In4Se3S [Pm], sheet, 1 layer | GW (G0W0@r2SCAN) | theoretical direct band gap 3.300 eV
monoclinic TeS₂ [C2] | HSE06+D3 | theoretical direct band gap 2.768 eV | reciprocal of the direction-averaged inverse hole effective mass 0.714 m_0
SrCaHgP2 [Cmc21] | HSE06 | theoretical direct band gap 1.171 eV
orthorhombic Ba₃SiCl₂ [Immm] | mBEEF (remark: doubtful: the gap is so narrow that the bands may be crossed or inverted) | theoretical direct band gap 0.301 eV
CdZn2STe2 [I-4m2], (100) surface, 8.4 Å film | r2SCAN+D3(BJ)-ATM | theoretical direct band gap 1.602 eV
orthorhombic AgAlO₂ | LDA | theoretical direct band gap 0.948 eV
triclinic Ba₂Se₃ [P-1], (010) face, 4.9 Å thick film | HISS | theoretical direct band gap 3.010 eV
MgZnSSe [P63mc], (10-10) surface, 10.4 Å film | N12-SX | theoretical direct band gap 2.962 eV
InAl3P2Sb2 [R3m], (11-20) surface, 8.4 Å film | HSE06 | theoretical direct band gap 1.905 eV
tetragonal BaIn₂Te₄ [P4/nbm], (100) face, 12.7 Å thick film | PBEsol | theoretical direct band gap 1.180 eV
monoclinic CdGePAs [Cc], (010) face, 8.2 Å thick film | HSE06 | theoretical direct band gap 1.467 eV
hexagonal SrHgSn [P6₃mc], (11-20) face, 4.9 Å thick film | HSE06 | theoretical direct band gap 0.377 eV